DFT results

Crystal	Space group	Case	Method	Result	experimental value
A15 SnV3	Pm-3n, cubic	uniaxial strain ∥ [110]: -1.5%	r²SCAN	density 7.516 g cm⁻³; nearest-neighbor distance averaged over all atoms 2.536 angstrom; distance from tin to the closest atom in its first coordination shell 2.754 angstrom; maximum first-shell Sn–neighbour separation r_max 2.760 angstrom; mean transverse normal strain 0.670 %	-
Pt5ZnAl2	Cmmm	-	r²SCAN	density 15.70 g cm⁻³; nearest-neighbor distance averaged over all atoms 2.632 angstrom; lattice constant a 7.347 angstrom; cell parameter along the b axis 7.988 angstrom; c-axis lattice parameter 3.947 angstrom; average nearest-neighbor distance at the 12-coordinate Pt site 2.746 angstrom	-
AlScY2O6	C2/m, monoclinic	-	HSE06	density 5.111 g cm⁻³; nearest-neighbor distance averaged over all atoms 1.983 angstrom; lattice constant a 9.324 angstrom; cell parameter along the b axis 5.382 angstrom; c-axis lattice parameter 5.374 angstrom; angle β between the conventional lattice vectors a and c 123.6 degrees	-
AgZnLa2Ge2	P-6m2, hexagonal	-	r²SCAN	density 6.915 g cm⁻³; nearest-neighbor distance averaged over all atoms 2.790 angstrom; lattice constant a 4.409 angstrom; c-axis lattice parameter 8.507 angstrom; average nearest-neighbor distance at the 3-coordinate Zn site 2.545 angstrom	-
ZnZr2Si2	C2/c, monoclinic	-	r²SCAN	density 6.022 g cm⁻³; nearest-neighbor distance averaged over all atoms 2.573 angstrom; lattice constant a 9.235 angstrom; cell parameter along the b axis 5.239 angstrom; c-axis lattice parameter 7.156 angstrom; angle β between the conventional lattice vectors a and c 104.4 degrees	-
ZnAs2Te	R3m, rhombohedral	-	r²SCAN+D3(BJ)	density 5.744 g cm⁻³; nearest-neighbor distance averaged over all atoms 2.513 angstrom; lattice constant a 3.997 angstrom; c-axis lattice parameter 21.49 angstrom; mean first-shell distance ⟨R⟩ for the As site 2.567 angstrom	-
LiGaS2	I-42d	-	r²SCAN	density 2.925 g cm⁻³; nearest-neighbor distance averaged over all atoms 2.319 angstrom; lattice constant a 5.577 angstrom; c-axis lattice parameter 10.28 angstrom; mean separation ⟨d⟩ between gallium and its 4 closest neighbors 2.283 angstrom	LiGaS2 (Pna21): density 2.94 g/cm³ (calculated X-ray density)
Bi2Zn3CaN6	P1, triclinic	-	r²SCAN	density 6.925 g cm⁻³; nearest-neighbor distance averaged over all atoms 2.064 angstrom; lattice constant a 5.559 angstrom; cell parameter along the b axis 6.032 angstrom; c-axis lattice parameter 6.064 angstrom; mean separation ⟨d⟩ between zinc and its 4 closest neighbors 2.053 angstrom	-
MgIn2	I4/mcm, tetragonal	-	r²SCAN	density 5.635 g cm⁻³; nearest-neighbor distance averaged over all atoms 3.030 angstrom; lattice constant a 7.151 angstrom; c-axis lattice parameter 5.854 angstrom; average nearest-neighbor distance at the 2-coordinate Mg site 2.927 angstrom	-
CdRbCs2F6	C2/m, monoclinic	-	PBEsol	density 4.585 g cm⁻³; nearest-neighbor distance averaged over all atoms 2.360 angstrom; lattice constant a 11.45 angstrom; cell parameter along the b axis 6.582 angstrom; c-axis lattice parameter 6.763 angstrom; angle β between the conventional lattice vectors a and c 124.8 degrees	-
Y10BC	C2/m	-	PBEsol	density 4.621 g cm⁻³; nearest-neighbor distance averaged over all atoms 2.969 angstrom; lattice constant a 29.79 angstrom; cell parameter along the b axis 3.506 angstrom; c-axis lattice parameter 6.289 angstrom; angle β between the conventional lattice vectors a and c 93.79 degrees	-
BeMg4Se3Te2	Imm2	-	r²SCAN	density 3.681 g cm⁻³; nearest-neighbor distance averaged over all atoms 2.565 angstrom; lattice constant a 4.193 angstrom; cell parameter along the b axis 4.228 angstrom; c-axis lattice parameter 30.45 angstrom; average nearest-neighbor distance at the 4-coordinate Mg site 2.643 angstrom	-